Task: estimate the PBEsol + Landauer transport result for the Σ13 (320)[001] symmetric tilt grain boundary in bcc Mo (remark: the same calculation in r2SCAN missed its lab check).
Answer: areal resistance 0.644 fΩ m², average reflection probability R 44.2 % and Landauer G/A 0.6867 ×10¹⁵ S/m²

Task: estimate the LAK + Landauer transport result for the fcc Cu(111) / 7 atomic planes of hcp Ti(0001) / fcc Cu(111) junction (listed from the bottom up, matched at 4:3:4 surface cells, strained by up to 0.4%, each crystal's close-packed rows turned from the last one's by 30° then 30°, the two leads twinned) (remark: the same calculation in r2SCAN missed its lab check on sharp joins of pure metals; an idealized interface).
Answer: areal resistance 7.18 fΩ m², average reflection probability R 88.9 % and Landauer G/A 0.1238 ×10¹⁵ S/m²

Q: What does r²SCAN + Landauer transport give for the boundary in a bicrystal of WC-type TaN twinned on (437̄3) (remark: this method missed its lab check on pure metals' clean boundaries; sensitive to the cell, as the crystal has few channels)?
A: The areal resistance is 59.7 fΩ m², the average reflection probability R is 66.6 % and the Landauer G/A is 0.01115 ×10¹⁵ S/m².

Task: estimate the LDA + Landauer transport result for the hcp-Ti(0001)/bcc-Mo(110) interface (listed bottom to top, 14:15 surface-cell match, strain ≤ 0.7%, close-packed rows parallel) (remark: the same calculation in r2SCAN missed its lab check; an idealized interface; may not be converged; its magnetic state is unsure).
Answer: areal resistance 2.33 fΩ m², mean electron reflectivity seen from the lower Ti 59.8 %, mean reflection coefficient for electrons arriving from the top Mo layer 76.1 % and Landauer G/A 0.2910 ×10¹⁵ S/m²

Q: What does r²SCAN + Landauer transport give for the Σ61 (954)[-111] symmetric tilt grain boundary in bcc W (remark: this method missed its lab check; may not be converged)?
A: The areal resistance is 1.15 fΩ m², the average reflection probability R is 49.0 % and the Landauer G/A is 0.4261 ×10¹⁵ S/m².

Q: What does r²SCAN + Landauer transport give for the CsCl-type IrAl(110) / 7.9 Cl atoms per nm² / CsCl-type IrAl(110) junction (listed from the bottom up, close-packed rows parallel) (remark: this method missed its lab check on sharp joins of pure metals; an idealized interface)?
A: The areal resistance is 12.0 fΩ m², the average reflection probability R is 78.8 % and the Landauer G/A is 0.06541 ×10¹⁵ S/m².

Q: What does LAK + Landauer transport give for the (133) TB in C54 TiSi₂ (with a the shortest axis and c the longest) (remark: the same calculation in r2SCAN missed its lab check on pure metals' clean boundaries)?
A: The areal resistance is 1.72 fΩ m², the average reflection probability R is 51.9 % and the Landauer G/A is 0.3015 ×10¹⁵ S/m².

Q: What does LAK + Landauer transport give for the Σ13 (001) twist grain boundary in fcc Al (remark: the same calculation in r2SCAN missed its lab check)?
A: The areal resistance is 0.247 fΩ m², the average reflection probability R is 26.2 % and the Landauer G/A is 1.061 ×10¹⁵ S/m².

Q: What does PBEsol + SOC + Landauer transport give for the Ir-Ir contact between fcc (111) faces with interfacial C at 12.1 at/nm² (written bottom/top, close-packed rows ∥, the two leads aligned with each other) (remark: the same calculation in r2SCAN missed its lab check on sharp joins of pure metals; an idealized interface; a lower structure may exist)?
A: The areal resistance is 1.29 fΩ m², the average reflection probability R is 70.0 % and the Landauer G/A is 0.5429 ×10¹⁵ S/m².

Task: estimate the r²SCAN + Landauer transport result for the Li-rich antiphase boundary on (1 0 1) with displacement vector 1/2[1 -1 0] in L12 Al3Li (remark: this method missed its lab check on pure metals' clean boundaries).
Answer: areal resistance 0.431 fΩ m², average reflection probability R 28.5 % and Landauer G/A 0.6611 ×10¹⁵ S/m²

Task: estimate the LAK + Landauer transport result for the bcc Mo(110)/N-terminated NaCl-type TaN(111) (7 atomic layers)/bcc Mo(110) stack (stack listed bottom to top, 6:5:6 surface unit cells, maximum strain 0.9%, twist between close-packed rows of successive crystals 19° then 19°) (remark: the same calculation in r2SCAN missed its lab check on sharp joins of pure metals; an idealized interface).
Answer: areal resistance 3.45 fΩ m², average reflection probability R 79.3 % and Landauer G/A 0.2297 ×10¹⁵ S/m²

Task: estimate the LAK + Landauer transport result for the fcc Rh(111) / 3.6 Si atoms per nm² / fcc Rh(111) junction (listed from the bottom up, close-packed rows parallel, the two leads aligned) (remark: the same calculation in r2SCAN missed its lab check on sharp joins of pure metals; an idealized interface; a lower structure may exist).
Answer: areal resistance 0.239 fΩ m², average reflection probability R 34.6 % and Landauer G/A 1.449 ×10¹⁵ S/m²

Task: estimate the LAK + Landauer transport result for the ScAl (CsCl type) fault set up as an APB on (1 2 1) with shift vector 1/2[1 1̄ 1] and ending at a shift close to [0.57 -0.57 0.57] (remark: the same calculation in r2SCAN missed its lab check on pure metals' clean boundaries; it slid to another displacement vector as it relaxed).
Answer: areal resistance 4.09 fΩ m², average reflection probability R 60.4 % and Landauer G/A 0.1475 ×10¹⁵ S/m²

Q: What does r²SCAN + Landauer transport give for the Σ19 (532)[-111] symmetric tilt grain boundary in L12 Al3Sc (remark: this method missed its lab check on pure metals' clean boundaries)?
A: The areal resistance is 2.43 fΩ m², the average reflection probability R is 57.8 % and the Landauer G/A is 0.2381 ×10¹⁵ S/m².

Q: What does PBEsol + Landauer transport give for the L12 Al3Sc(111) / 4 atomic planes of rock-salt TiN(001) / L12 Al3Sc(111) junction (bottom layer first, surface-cell ratio 3:10:3, strain ≤ 2.3%, close-packed directions parallel, both leads aligned) (remark: the same calculation in r2SCAN missed its lab check on sharp joins of pure metals; an idealized interface)?
A: The areal resistance is 4.53 fΩ m², the average reflection probability R is 71.2 % and the Landauer G/A is 0.1571 ×10¹⁵ S/m².

Q: What does LAK + Landauer transport give for the Cu-Cu contact between fcc (111) faces with interfacial F at 12 at/nm² (written bottom/top, close-packed rows ∥, the two leads aligned with each other) (remark: the same calculation in r2SCAN missed its lab check on sharp joins of pure metals; an idealized interface)?
A: The areal resistance is 8.00 fΩ m², the average reflection probability R is 89.9 % and the Landauer G/A is 0.1124 ×10¹⁵ S/m².